DFT results

| Compound | Space group | Case | Theory | Remark | Result |
|---|---|---|---|---|---|
| monoclinic TiGeSi | C2/c | (001) surface plane, 4.3-Å-thick slab | PBEsol | - | average DOS within approximately ±0.2 eV of the Fermi level 0.790 states/eV per atom |
| monoclinic RhRu | C2/m | (001) surface plane, 16.5-Å-thick slab | PBEsol | - | average DOS within approximately ±0.2 eV of the Fermi level 1.237 states/eV per atom |
| hexagonal ordered Zr₀.₅Ti₀.₅N | P6̄m2 | - | r2SCAN | - | average DOS within approximately ±0.2 eV of the Fermi level 0.283 states/eV per atom |
| cubic CuY | Pm3̄m | (110) surface plane, 7.4-Å-thick slab | r2SCAN | - | average DOS within approximately ±0.2 eV of the Fermi level 0.834 states/eV per atom |
| orthorhombic TaScB₂ | Pmn2₁ | (100) surface plane, 7.8-Å-thick slab | PBE | - | average DOS within approximately ±0.2 eV of the Fermi level 0.432 states/eV per atom |
| orthorhombic FeB | Cmcm | (001) surface plane, 5.9-Å-thick slab | PBEsol | - | average DOS within approximately ±0.2 eV of the Fermi level 0.786 states/eV per atom; spin polarization near E_F -51.34 %; max. atomic spin moment m_s 1.627 μ_B |
| tetragonal CuZrSiAs | P4/nmm | (100) surface plane, 3.6-Å-thick slab | RPBE | - | average DOS within approximately ±0.2 eV of the Fermi level 0.648 states/eV per atom |
| trigonal Ti₃GaBe₂ | P3̄m1 | (101̄0) surface plane, 14.6-Å-thick slab | r2SCAN | - | average DOS within approximately ±0.2 eV of the Fermi level 0.915 states/eV per atom |
| FeB-type PtY | - | - | revPBE | - | average DOS within approximately ±0.2 eV of the Fermi level 0.565 states/eV per atom |
| orthorhombic FeMn₂Ge | Ama2 | - | PBEsol | - | average DOS within approximately ±0.2 eV of the Fermi level 0.788 states/eV per atom; spin polarization near E_F 9.04 %; max. atomic spin moment m_s 1.617 μ_B |
| hexagonal MoVN₂ | P6₃/mmc | (101̄0) surface plane, 4.8-Å-thick slab | LDA | - | average DOS within approximately ±0.2 eV of the Fermi level 0.574 states/eV per atom |
| TiN | - | (001) surface plane, 10.6-Å-thick slab | PBE | - | average DOS within approximately ±0.2 eV of the Fermi level 0.435 states/eV per atom |
| orthorhombic ordered NiGe₀.₅Si₀.₅ | Pmn2₁ | (010) surface plane, 5.2-Å-thick slab | PBEsol | - | average DOS within approximately ±0.2 eV of the Fermi level 0.631 states/eV per atom |
| TiO₂ | - | (100) film, thickness of about 9 Å, with substitution of the outermost O by Se | RPBE | doubtful | average DOS within approximately ±0.2 eV of the Fermi level 0.324 states/eV per atom |
| hexagonal SnTi₂ | P6₃/mmc | (112̄0) surface plane, 7.0-Å-thick slab | PBEsol | - | average DOS within approximately ±0.2 eV of the Fermi level 1.321 states/eV per atom |
| orthorhombic PtNiGeSi | Pmn2₁ | - | PBEsol | - | average DOS within approximately ±0.2 eV of the Fermi level 0.302 states/eV per atom |
| RuHf | - | (110) film, thickness of about 11 Å, with substitution of the outermost Hf by Ga | revPBE | - | average DOS within approximately ±0.2 eV of the Fermi level 0.349 states/eV per atom |
| trigonal HfSTe | P3m1 | sheet, 3L | PBE+D3(BJ) | - | average DOS within approximately ±0.2 eV of the Fermi level 0.221 states/eV per atom |
| trigonal Sn₂GePb | P3m1 | (112̄0) surface plane, 6.7-Å-thick slab | PBEsol | - | average DOS within approximately ±0.2 eV of the Fermi level 0.550 states/eV per atom |
| epsilon-TiH₂ | I4/mmm | (101) surface plane, 12.7-Å-thick slab | LDA (VWN) | - | average DOS within approximately ±0.2 eV of the Fermi level 0.572 states/eV per atom |
| monoclinic PtTiSe₂Te₂ | Pm | sheet, 2L | LDA | - | average DOS within approximately ±0.2 eV of the Fermi level 0.280 states/eV per atom |
| SnMoS4 | Cm | sheet, 1 layer | PBE+D3(BJ) | - | average DOS within approximately ±0.2 eV of the Fermi level 0.359 states/eV per atom |
| orthorhombic GaPd₂Sb | Pmn2₁ | - | revPBE | - | average DOS within approximately ±0.2 eV of the Fermi level 0.289 states/eV per atom |
| monoclinic TiNb₂HfC₄ | C2/m | - | PBEsol | - | average DOS within approximately ±0.2 eV of the Fermi level 0.315 states/eV per atom |
| cubic SnCdRh₂ | Fm3̄m | (110) surface plane, 6.8-Å-thick slab | PBEsol | doubtful | average DOS within approximately ±0.2 eV of the Fermi level 0.597 states/eV per atom |
| WNbSi₄ | - | (100) film, thickness ≈ 8 Å, indexed as {001} in the underlying tetragonal cell, Ge substituted for the outermost Si | PBEsol | - | average DOS within approximately ±0.2 eV of the Fermi level 0.589 states/eV per atom |
| monoclinic Mo₂TiHfC₄ | C2/m | (010) surface plane, 4.7-Å-thick slab | r2SCAN | - | average DOS within approximately ±0.2 eV of the Fermi level 0.363 states/eV per atom |
| WC-type NbN | P6̄m2 | (112̄0) surface plane, 4.4-Å-thick slab | LDA | - | average DOS within approximately ±0.2 eV of the Fermi level 0.852 states/eV per atom |
| Cu3Al2 | C2/m | (001) surface, 4.2 Å film | PBEsol | - | average DOS within approximately ±0.2 eV of the Fermi level 0.453 states/eV per atom |
| orthorhombic CGeSi₄ | Imm2 | - | PBEsol | doubtful | average DOS within approximately ±0.2 eV of the Fermi level 0.082 states/eV per atom |
| tetragonal Ga₂Co | P4/mmm | (001) surface plane, 17.1-Å-thick slab | vdW-DF-cx | - | average DOS within approximately ±0.2 eV of the Fermi level 0.570 states/eV per atom |
| bcc Cr | - | (001) surface plane, 4.2-Å-thick slab | PBEsol | doubtful | average DOS within approximately ±0.2 eV of the Fermi level 1.254 states/eV per atom; spin polarization near E_F 28.79 %; max. atomic spin moment m_s 2.154 μ_B |